r2SCAN run on intermetallic NiPt2 in #194 finished: computed band-gap energy = 0.0 eV